We ran r²SCAN+rVV10 on the reaction Si-O + NH3 → Si-NH2 + H-O of one molecule with one Si-O bond in amorphous SiOₓ with x = 1.5 (modelled as Si44O66) (at one 1.63 Å bond picked for a low transition state, with the attacked Si bonded to 3 O and 1 Si, and the leaving O to 2 Si at an angle of 157° to the bond, with the molecule beside it, before it reacts) (remark: the glass is a bond-switching model) and found that its Si–O distance (attacked atom to leaving atom) is 1.63 Å, its distance from the molecule-derived N to the attacked Si site is 4.93 Å, its distance d(N–H) between the molecule's N and the H being transferred is 1.02 Å and its interatomic distance between the departing O and the migrating H is 5.10 Å. When HfH(cyclo[CCHCHCHCH])Cp adsorbed on Hf/N-terminated HfN(100) is calculated with rev-vdW-DF2 (remark: this method missed its lab check), the formation energy E_f with respect to solid hafnium and gaseous CH4 and H2 is 7.65 eV. When an O atom (neighbours In at 2.08 Å (which has 5 O), In at 2.10 Å (6 O), In at 2.13 Å (5 O); 2.38 Å from the defect) at an O vacancy (charge +2; the missing O was bonded to 3 In and 1 Ga; nearest metals In at 2.1 Å, Ga at 2.2 Å, In at 2.3 Å, In at 2.6 Å and Ga at 3.4 Å) in amorphous oxide of In and Ga in the atomic ratio 1:1 is calculated with r2SCAN (remark: such values missed their lab check; a learned potential made the glass), the ¹⁷O quadrupole coupling C_Q (eQV_zz/h) is 3.00 MHz and the ηQ is 0.40. When an ordered monolayer of the amine C18H39N (R-NH2 → RNH2*, R = octadecyl) on bare AlN(10-10) (2.59 molecules per nm², 2 per cell) is calculated with rev-vdW-DF2 (remark: this kind of calculation missed its lab check; protons moved, so the layer isn't quite the equation's product), the monolayer thickness (top atom of the uncoated surface to top atom of the molecules, excluding H) is 12.6 Å.